Task: estimate the vdW-DF3-opt1 result for tetragonal CsMg4Sb3 (P4/mmm).
Answer: conduction-band effective mass 0.34 m0

Q: What does DFT-r2SCAN give for monoclinic Ba3Pb2SnS6 (C2)?
A: The conduction-band effective mass is 0.49 m0.

Task: estimate the TASK result for LiVCoAl (F-43m).
Answer: conduction-band effective mass 0.50 m0

Q: What does DFT-PBEsol give for Ba2ZrPtO6 (Fm-3m) (remark: doubtful)?
A: The conduction-band effective mass is 0.41 m0.